DFT results

When GaCd2AuO4 (Aem2, No. 39) is calculated with DFT-r2SCAN, the density is 7.627 g/cm³, the mean distance to the nearest neighbour is 1.998 Å, the lattice constant a is 6.867 Å, the lattice constant b is 6.866 Å, the lattice constant c is 10.26 Å and the mean distance from Au to its 4 nearest neighbours is 2.362 Å. We ran DFT-PBEsol on a neutral Zr-on-I antisite (3-fold site) in Zr6BI12 (R-3) (38-atom cell) and found that its density of states within about 0.4 eV of the Fermi level is 0.325 states/eV per atom. We ran DFT-r2SCAN on neutral v(V) in W2VNb (F-43m, No. 216) (32-atom cell) and found that its density of states within about 0.4 eV of the Fermi level is 0.794 states/eV per atom. When Ge2Si (Pmm2) is calculated with vdW-DF-cx, the calculated widest gap near the Fermi level is 0.373 eV and the calculated gap between filled and empty levels is 0.373 eV. When Sn4AgRh2 (R-3m, No. 166) is calculated with PET-MAD-S 1.6 (machine-learned potential) (remark: without LO-TO splitting), the top optical phonon is 187 cm⁻¹. We ran DFT-r2SCAN on Sn(In) (next to 4 P) in ordered In0.625Ga0.375P0.75Sb0.25 (Fmm2, No. 42) (1 in 10) and found that its calculated widest gap near the Fermi level is 0.438 eV and its calculated gap between filled and empty levels is 0.000 eV. We ran HSE06+D3(BJ) on a sheet of HfSSe (P21/m) (2 layers) and found that its calculated smallest direct gap is 1.491 eV. We ran DFT-PBEsol on SbVO4 (Pbcn, No. 60) and found that its volume is 13 Å³ per atom. When CoIrTi6 (I4/mmm, No. 139) is calculated with DFT-PBEsol, the lowest optical phonon at the zone centre (negative if imaginary) is 136.5 cm⁻¹. When Y2Ge3 (Immm, No. 71) is calculated with DFT (LDA), the density of states within about 0.4 eV of the Fermi level is 0.367 states/eV per atom. In the lab, Fe (Im-3m) shows an ordered moment of 2.175 μB (α, for Fe, 300 K, spin moment). When bcc Fe (Im-3m, No. 229) is calculated with DFT (LDA), the density of states within about 0.4 eV of the Fermi level is 1.071 states/eV per atom, the spin polarisation near the Fermi level is 30.07 % and the largest spin moment on one atom is 2.147 μB. When the (110) surface plane of Ta3Si (I-4, No. 82) (14.4 Å film) is calculated with optB88-vdW, the density of states within about 0.2 eV of the Fermi level is 0.772 states/eV per atom.